DFT-HSE06 gives CuPtO2 [Pmna] (temperature: 300) a 4-phonon to total scattering rate ratio τ_4ph⁻¹/τ_tot⁻¹ for heat-carrying modes at room temperature (HSE06) of 11 % and a κ-weighted median phonon MFP (HSE06, BTE, 300 K) of 237.8 nm.

DFT-r2SCAN gives BaYbF₄ (barium ytterbium fluoride) [#141] a V/N of 16.8 Å3/atom.

r2SCAN, averaged at 300 K, over all directions predicts that Ca3Al2Ge3O12 [C2] has a direction-averaged hole mass of 6.53 m_e.

HSE06 with spin-orbit coupling where it matters, at 300 K gives H1 N1 Zr1 [#11] a hole density-of-states effective mass (HSE06) of 0.59 m_e.

r2SCAN+U predicts that Sr4Mn3O10 [Cmce] has an elastic shear modulus of 61 GPa and an E of 156 GPa.

DFT-HSE06 gives Ag₂BeSnS₄ (silver beryllium tin sulfide) [#82] a calculated E_gap of 2.08 eV.

r2SCAN+rVV10 predicts that orthorhombic Sb₂Se₃ [#62] has an effective electron mass mn* in the direction of lowest mass of 0.16 m_e, a heaviest principal electron mass of 6.45 m_e, a splitting between the lowest and next conduction bands at the conduction band minimum of 0.07 eV, a smallest vertical gap to the next band up among states near the conduction band edge of 0.00 eV, an abs(Ec↑ − Ec↓) of 0.00 eV and a smallest principal effective mass of holes of 0.54 m_e. When it is measured, the electron mass is 2.2 m_e.

DFT-HSE06 gives Cu2 S1 Si1 Te3 Zn1 [#8] a calculated smallest direct gap of 1.31 eV, a calculated band gap with SOC of 1.10 eV, a crystal density of 5.38 g/cc and an E_compound − E_competing phases of 34 meV per atom.